[MACE-MPA-0 (machine-learned potential)] Ba₃IrMn₂O₉ [R3m], -4.5% equibiaxial strain in (0001), other strain components zero: total energy per atom referenced to zero strain = 39.62 meV/atom, average in-plane stress (σxx + σyy)/2 (tensile > 0) = -11.21 GPa
[HSE] Sr₂RuNbO₆ [P4/mmm]: maximum atom-resolved spin moment = 0.832 μ_B
[SevenNet-0 (machine-learned potential)] Bi₄NO₄Cl [C2/m] (remark: without LO-TO splitting): highest Γ-point phonon frequency = 480 cm-1
[GGA-PBE] CrAs [Pnma], -2.4% biaxial strain in the (100) plane: average DOS within approximately ±0.2 eV of the Fermi level = 0.535 states/eV per atom, near-EF spin polarization = -10.37 %, maximum atom-resolved spin moment = 2.260 μ_B; vs expt.: unstrained CrAs (MnP type, Pnma): ordered moment 1.7 μB (for Cr, double helical order)
[HSE] TaSbO₅ [Cmmm], P = 20 GPa: theoretical smallest direct gap = 2.643 eV
[PBE+D3(BJ)] Sb₄Se₃Te₃ [Pm] (remark: doubtful: the gap is so narrow that the bands may be inverted): harmonic average of the effective mass of holes over crystal directions = 0.535 m₀
[WC] WReS₂Se₂, isolated sheet (remark: doubtful): E_vac − EF = 4.1 eV
[GGA-PBE] GaAlSb₂ [R3m]: elastic stiffness coefficient c33 = 96.04 GPa, elastic stiffness coefficient c44 = 25.61 GPa, VRH Poisson's ratio = 0.244, empirically estimated Vickers hardness = 4.381 GPa, isotropic aggregate VP = 4.270 km/s, polycrystalline transverse sound velocity = 2.486 km/s; vs expt.: Al0.5Ga0.5Sb (alloy, F-43m): Knoop hardness 335 kgf/mm² (polycrystal)
[SevenNet-l3i5 (machine-learned potential)] barium carbonate [R32]: ΔHf = -2.2 eV per atom; vs expt.: BaCO3 (witherite, Pnma): formation enthalpy -1216.3 kJ/mol (298 K)
[GGA-PBEsol] ZnGeTi₂O₆ [R3], -3% equibiaxial strain in (0001), other strain components zero: harmonic average of the effective mass of holes over crystal directions = 5.187 m₀
[SevenNet-l3i5 (machine-learned potential)] HfGeSiO₆ [P2]: volume = 18 Å³/atom
[GGA-PBE] Ca₅Cr₂Sb₆ [Pbam]: maximum atom-resolved spin moment = 3.160 μ_B